First-principles data

Within DFT-LDA, RP-structured Sr<sub>5</sub>Hf<sub>4</sub>O<sub>13</sub> (zero-stress Cmc2_1 structure, axes as in the ideal tetragonal RP cell, a ≤ b) (remark: not checked against measurements) is found to have a mean Hf polar displacement along the a axis of 0.008 Å, a b component of the average Hf polar displacement of 0.008 Å, a mean Hf polar displacement ⟨u<sub>c</sub>⟩ of 0.000 Å and an ionic polarization calculated from formal charges of 3.3 μC/cm².